DFT results

At the PBEsol ΔSCF on r²SCAN geometries level, Si-site Al in low quartz (SiO2) (charge -1, atom: O with 1 Si at 1.58 Å and 1 Al at 1.73 Å, 1.7 Å from the defect) (remark: such values missed their lab check; r2SCAN's shift here is over 100% off that measured for like bonds) shows an O 1s binding energy shift with respect to the pristine bulk of -2.27 eV. According to LAK ΔSCF on r²SCAN geometries, an O atom (neighbours In at 2.13 Å (which has 4 O), In at 2.13 Å (5 O), Zn at 2.17 Å (4 O), In at 2.27 Å (5 O); 2.28 Å from the defect) at an O vacancy (charge +2; the missing O was bonded to 3 In and 1 Ga; nearest metals In at 2.4 Å, In at 2.6 Å, Ga at 2.7 Å, In at 3.0 Å and Zn at 3.6 Å) in amorphous InGaZnO4 of low density (4.75 g/cm³) (remark: not checked against measurements; a learned potential made the glass; the structure isn't a minimum in HSE06; includes a lasting rearrangement of the glass; without the cell's charged background, about 0.2 eV higher per unit of positive charge) has an O 1s core-level binding energy shift relative to the O average in the defect-free film of 0.27 eV. At the r²SCAN ΔSCF level, an O atom (neighbours Ga at 1.87 Å (which has 5 O), Ga at 1.89 Å (5 O), In at 2.07 Å (5 O); 3.64 Å from the defect) at an O vacancy (charge +2; the missing O was bonded to 3 In; nearest metals In at 1.9 Å, In at 2.3 Å, In at 2.4 Å, In at 3.1 Å and Ga at 3.2 Å) in amorphous In-Ga-O with In:Ga = 1:1 (remark: not checked against measurements; a learned potential made the glass; without the cell's charged background, about 0.2 eV higher per unit of positive charge) shows an O 1s core-level binding energy shift relative to the O average in the defect-free film of -0.40 eV. At the PBEsol ΔSCF on HSE06 geometries level, an O atom (bonded to 2 Si at 1.62 to 1.63 Å with an angle of 131°; 3.3 Å from the defect's centre; 3.0 Å into the amorphous SiO2 from the interface) at a Si dangling bond (backed by three Si, a model of the Pb1 centre) with added SH (charge 0; 0.4 Å into the amorphous SiO2 from the interface) in a stack of SiO2/Si(001) (remark: atoms' shifts narrowly missed their lab check; one small model of the interface) shows a defect-induced shift in the O 1s binding energy of the same atom of 0.01 eV, an O 1s binding-energy shift excluding final-state screening, vs. the same atom with no defect of 0.15 eV and a final-state (screening) contribution to the O 1s binding energy shift relative to the same atom in the defect-free structure of -0.14 eV. At the r²SCAN ΔSCF level, N on O's site next to interstitial H in hexagonal La2O3 (space group P-3m1) (charge 0, on the O site with 6 La at 2.73 Å, atom: O with 4 La at 2.33 to 2.44 Å, 4.8 Å from the defect) (remark: such values missed their lab check) shows an oxygen 1s core-electron binding energy minus its value at the same site in the defect-free lattice of 0.08 eV, an O 1s core-level binding energy shift relative to the average over O sites in the perfect crystal of 0.21 eV, an initial-state O 1s binding-energy shift with respect to the corresponding site in the pristine crystal of 0.06 eV and a core-hole screening component of the oxygen 1s XPS chemical shift vs. the same crystallographic site in the defect-free crystal of 0.02 eV. At the HSE06 ΔSCF on r²SCAN+rVV10 geometries level, an O atom (bonded to C and Hf, and to Hf of the surface; accepting an H bond from O; one of 3 alike) of intact adsorbed Hf(OMe)4 on amorphous HfO2 with a surface OH density of 6.7 nm⁻² (surface concentration Γ = 0.84 nm⁻²) (remark: not checked against measurements; one small patch, and a learned potential made the glass) shows a binding-energy shift ΔE_b of the O 1s photoemission peak, with O attached to C and Hf in gaseous hafnium(IV) methoxide as the reference of -1.06 eV. According to r²SCAN ΔSCF on HSE06 geometries, an O atom (bonded to 2 Si at 1.60 to 1.63 Å with an angle of 135°; 3.4 Å from the defect's centre; 1.6 Å into the amorphous SiO2 from the interface) at a Ge dangling bond (backed by two Si and one Ge) (charge 0; spin moment 1 μB; 0.5 Å into the Si0.5Ge0.5 from the interface) in a stack of SiO2 on relaxed Si0.5Ge0.5(001) (remark: atoms' shifts narrowly missed their lab check; one small model of the interface; the alloy is an ordered stand-in; the mean of any spin-split line) has a defect-induced shift in the O 1s binding energy of the same atom of -0.05 eV. According to r²SCAN ΔSCF, an O atom (neighbours In at 2.08 Å (which has 5 O), In at 2.13 Å (5 O), In at 2.38 Å (6 O), In at 2.64 Å (6 O); 3.89 Å from the defect) at an O vacancy (charge 0; the missing O was bonded to 4 In; nearest metals In at 1.8 Å, In at 2.2 Å, In at 2.9 Å, In at 3.0 Å and In at 3.1 Å) in amorphous In2O3 (a-In2O3) (remark: not checked against measurements; a learned potential made the glass; it may ionize in a larger cell; includes a lasting rearrangement of the glass) has an O 1s core-level binding energy shift relative to the O average in the defect-free film of -0.25 eV.